First-principles data

According to r2SCAN+rVV10, the reaction Ge2H6(g) → GeH3* + GeH3* (dissociative adsorption) at the two atoms of one dimer (bare Si and bare Si) on otherwise H-covered Si0.75Ge0.25(001)-2×1 (2.41 nm² cell) (remark: this method missed its lab check on barriers; a lower path may exist; a structure isn't fully relaxed; one random arrangement of the alloy; other bonds change too; the product isn't quite the equation's) has a reverse barrier of 1.66 eV.
At the RPBE level, a near-interface Si dangling bond with three O neighbours in SiO$_{2}$ on the polar 4H-SiC surfaces (4.6 Å into the amorphous SiO2 from interface 1, the Si face, (0001), of 4H-SiC against SiO2, total charge 0, reaction: Si-H + H2S → Si-SH + H2) (remark: one path at one site in one model; an end point may not be fully relaxed; the path dips below its end; the products have a lower arrangement; not checked against measurements) shows a reverse barrier of 2.06 eV and a reaction energy (final less initial state) of -0.37 eV.
At the RPBE//r2SCAN+rVV10 level, the etch step I(g) → I (on its neighbour Si and a further Si), with the surface's Si-Si parted (the first reaction of I• near the Si-Si back bond of (*Si)2(*SiH)SiI) on Si(100)(2×1)-H, one H atop each dimer atom (1.18 nm² cell) (remark: r2SCAN+rVV10 missed its lab check on barriers; a barrierless path may exist; a lower path may exist; another bond may react more easily; semilocal DFT tends to lower or remove radicals' barriers; the saddle may be that of another motion) shows a reverse barrier of 0.17 eV.
At the HISS level, an interface-adjacent O vacancy for o-HfO$_{2}$(100) on a-SiO$_{2}$ (0.3 Å into the orthorhombic HfO2 from interface 1, total charge +2, reaction: H in the O vacancy + H on a nearby anion → the vacancy + H2) (remark: one path at one site in one model; an end point may not be fully relaxed; more than one step, with one saddle converged; the path dips below its end; not checked against measurements) shows a reverse barrier of 0.50 eV.
According to ωB97M-V//r2SCAN+rVV10, the reaction O-SnMe3* + H2O → O-SnMe2(OH)* + CH4 (co-reactant's ligand exchange; following O-H* + SnMe4 → O-SnMe3* + CH4; the grafted Sn is bonded to one O of the surface) on hydroxylated wurtzite ZnO(0001) with 5.6 bridging OH/nm² (1.08 nm² cell) (remark: r2SCAN+rVV10 missed its lab check on barriers; a higher saddle may lie on the way; the barrier may be largely the molecule's release from another site; the polar slab has an unscreened field; the saddle covers only a later part of the step; the saddle covers only part of the step) has a reverse barrier (from the adsorbed products) of 1.41 eV.
At the r2SCAN+rVV10 level, the ligand transfer F* + B(CH3)3 → CH3* + BF(CH3)2, which hands CH3 to a top La atom (originally bonded to 9 F) on (0001) surface of LaF$_{3}$ (1.33 nm² cell) (remark: this method missed its lab check on barriers; a higher saddle may lie on the way; a lower path may exist; the barrier may be largely the molecule's release from another site; the saddle covers only a later part of the step; the saddle covers only part of the step) shows a reverse barrier (from the adsorbed products) of 0.39 eV.
According to rev-vdW-DF2//r2SCAN+rVV10, the reaction Ga(CH3)3(g) → Ga(CH3)2* + CH3* (dissociative adsorption; Ga(CH3)2 goes to the N atom and CH3 to the Al atom) at two top atoms that face each other across a trough (bare Al and bare N) on clean (10$\bar{1}$0) face of AlN (1.23 nm² cell) (remark: r2SCAN+rVV10 missed its lab check on barriers; a higher saddle may lie on the way; the saddle covers only a later part of the step; the saddle covers only part of the step; the saddle may be that of another motion) has a reverse barrier of 0.44 eV.
According to rev-vdW-DF2//r2SCAN+rVV10, the etch step *Al + *OH + HBr(g) → *Al-Br + H2O(g) (HBr turning OH into H2O) on hydroxylated α-Al$_{2}$O$_{3}$(0001) (5.1 nm⁻² terminal OH, 5.1 nm⁻² bridging OH) (1.37 nm² cell) (remark: not checked against measurements; a barrierless path may exist; a higher saddle may lie on the way; other bonds change too; the saddle covers only a later part of the step; the saddle covers only part of the step) has a reverse barrier (from the adsorbed products) of 0.12 eV.
According to HISS, a near-interface Si dangling bond with three N back-bonds at Si$_{3}$N$_{4}$ on both polar faces of Al$_{0.25}$Ga$_{0.75}$N (5.1 Å into the amorphous Si3N4 from interface 2, the N face, (000-1), of Al0.25Ga0.75N against Si3N4, total charge 0, reaction: Si• + NH3 → Si-NH2 + H) (remark: one path at one site in one model; the bonds that change differ from those named; an end point may not be fully relaxed; not checked against measurements) has a reverse barrier of 0.38 eV.
According to HSE06-D3(BJ)//r2SCAN+rVV10 with a ωB97M-V cluster correction, the etch step (*O)3SiF + HF(g) + NH3(g) → (*O)2SiF2 + *OH + NH3(g) (HF breaking the Si-O back bond, with NH3 as the proton's relay) on α-cristobalite SiO2(101) with 4.9 F per nm² (1.63 nm² cell) (remark: r2SCAN+rVV10 missed its lab check on barriers; a higher saddle may lie on the way; the saddle covers only a later part of the step; the saddle covers only part of the step) has a reverse barrier (from the adsorbed products) of 0.48 eV.
According to r²SCAN, a regular Si-O bond near the interface of amorphous SiO2 on amorphous InGaZnO4 (model 2) (0.8 Å into the amorphous SiO2 from interface 2, total charge 0, reaction: Si-O + H2 → Si-H + H-O) (remark: one path at one site in one model; the climb out of an intermediate well exceeds this barrier; more than one step, with one saddle converged; not checked against measurements) has a reverse barrier of 0.24 eV.
According to rev-vdW-DF2//r2SCAN+rVV10, the reaction PH2* + H* → PH* + H2(g) (elimination from an adsorbed fragment; the group's H leaves with the other site's H) at neighbouring atoms of two dimers in one row (Ge-PH2 and Ge-H) on Ge(001)-(2×1):H surface, apart from the reacting sites (2.56 nm² cell) (remark: not checked against measurements; a spin crossing wasn't calculated; its electronic state is in doubt; the path's product lies well above the lowest) has a reverse barrier (from the adsorbed products) of 0.02 eV.
According to HSE06, a Ga DB (As_2O back-bonded) near Al$_{2}$O$_{3}$/In$_{0.5}$Ga$_{0.5}$As(001) with cation termination (0.5 Å into the In0.5Ga0.5As from interface 1, the upper cation-terminated (001) face of In0.5Ga0.5As against Al2O3, total charge 0, reaction: among the atoms of Ga• + HCl, a step that breaks As-In, In-O, O-Al and Cl-H and forms In-O, In-Cl, Ga-H and Al-O) (remark: one path at one site in one model; a more direct path may be much lower; not checked against measurements) has a reverse barrier of 0.75 eV.
According to HISS, an As dangling bond backed by two Ga and one As, near the Al$_{2}$O$_{3}$/As-terminated GaAs(001) interface (1.6 Å into the GaAs from interface 2, the lower As-terminated (001) face of GaAs against Al2O3, total charge 0, reaction: As-H + H2O → As-OH + H2) (remark: one path at one site in one model; a route with other bond changes is lower; an end point may not be fully relaxed; more than one step, with one saddle converged; a lower spin state wasn't relaxed; not checked against measurements) has a reverse barrier of 2.21 eV.
At the RPBE level, an O vacancy near the interface of Al2O3 on Al0.25Ga0.75N(0001) (1.1 Å into the amorphous Al2O3 from interface 1, the Ga face, (0001), of Al0.25Ga0.75N against Al2O3, total charge 0, reaction: the O vacancy + H2 → 2 H on its cations) (remark: one path at one site in one model; a doubtful saddle; no saddle lies above both ends; not checked against measurements) shows a reverse barrier of 1.87 eV.
According to r2SCAN+rVV10, Si dangling bond with two Si and one O back bonds near the Si(001)/HfSiO$_{4}$ interface (0.6 Å into the Si from interface 2, the lower (001) face of Si against HfSiO4, total charge 0, reaction: Si• + H2S → Si-SH + H) (remark: one path at one site in one model; the bonds that change differ from those named; the released atom ends up bonded, not free; not checked against measurements) has a reverse barrier of 0.89 eV.
At the RPBE//r2SCAN+rVV10 level, the reaction Mo(CO)6 → Mo(CO)5* + CO* (dissociative adsorption) on clean Ta(110) (1.23 nm² cell) (remark: r2SCAN+rVV10 missed its lab check on barriers; a higher saddle may lie on the way; the saddle covers only a later part of the step; the saddle covers only part of the step; the saddle may be that of another motion) shows a reverse barrier of 0.34 eV.
According to HSE06-D3(BJ)//r2SCAN+rVV10, the etch step *Ga + *NH2 + HF(g) + NH3(g) → *Ga-F + NH3(g) + NH3(g) (HF turning NH2 into NH3, with NH3 as the proton's relay) on (10$\bar{1}$0) surface of GaN with one NH$_{2}$ bonded to each outermost gallium atom and one H to each outermost nitrogen atom (0.99 nm² cell) (remark: not checked against measurements; a barrierless path may exist; a higher saddle may lie on the way; the saddle covers only a later part of the step; the saddle covers only part of the step) has a reverse barrier (from an intermediate) of 0.15 eV.
According to RPBE, a regular Hf-O bond near the interface of HfO2 on Ge(001) (1.8 Å into the amorphous HfO2 from interface 1, the upper (001) face of Ge against HfO2, total charge 0, reaction: among the atoms of Hf-O + H2O, a step that breaks Ge-Ge, O-Hf, O-Hf, Hf-O and O-H and forms Ge-O, Hf-O, Hf-O and O-H) (remark: one path at one site in one model; a more direct path may be much lower; an end point may not be fully relaxed; not checked against measurements) has a reverse barrier of 2.37 eV.
According to r2SCAN+rVV10, the etch step *GaBr + HBr(g) → *GaBr-Br + H (on 1 Sb), where Br is shared with Ga (HBr splitting its H-Br bond; once the site has reacted with 1 HBr) on bare (110)-oriented GaSb substrate (1.58 nm² cell) (remark: not checked against measurements; a barrierless path may exist; a higher saddle may lie on the way; the molecule first splits at other atoms; the saddle covers only a later part of the step; the saddle covers only part of the step) has a reverse barrier of 0.15 eV.
At the RPBE level, an O dangling bond (backed by one Hf) near the interface of amorphous HfO2 on monolayer WS2 (1.4 Å into the amorphous HfO2 from interface 1, total charge 0, reaction: O-H → bare O + H on a nearby anion) (remark: one path at one site in one model; the end is hardly a minimum; not checked against measurements) shows a reverse barrier of 0.00 eV and a reaction energy (final less initial state) of 0.73 eV.
According to r2SCAN+rVV10, the etch step (*Ge)SiH3 + *Ge-H → *Ge + *Ge + SiH4(g) (SiH4 leaving, with a neighbour's H; once the site has reacted with 2 H2) on Si0.5Ge0.5(100)-(2×1), with one H on each dimer atom (at the Si that starts bonded to H at 1.48, H at 1.48, H at 1.49 and Ge at 2.39 Å, whose 2.39 Å bond breaks, 1.22 nm² cell) (remark: this method missed its lab check on barriers; may include the relief of strain in an etched pit; one random arrangement of the alloy) has a reverse barrier (from the adsorbed products) of 0.69 eV.
According to r2SCAN+rVV10, the etch step (*N)2(*NH)SiF + HF(g) + H2O(g) → (*N)(*NH)SiF2 + *NH + H2O(g) (HF breaking the Si-N back bond (to *N), with H2O as the proton's relay) on β-Si3N4(0001) with 6.0 NH2 and 6.0 NH per nm² (1.50 nm² cell) (remark: this method missed its lab check on barriers; a barrierless path may exist; a higher saddle may lie on the way; the saddle covers only a later part of the step; the saddle covers only part of the step) has a reverse barrier (from the adsorbed products) of 0.34 eV.
According to HISS, a Si•(Si₂Ge) dangling bond near the SiO$_{2}$/Si$_{0.75}$Ge$_{0.25}$(110) interface with the Si$_{0.75}$Ge$_{0.25}$ held to the Si in-plane lattice (0.8 Å into the Si0.75Ge0.25 from interface 2, total charge +1, reaction: Si-H + H in a bond of the channel → bare Si + H2) (remark: one path at one site in one model; an end point may not be fully relaxed; more than one step, with one saddle converged; the path dips below its end; the same calculation in HSE06 missed its lab check) has a reverse barrier of 0.50 eV.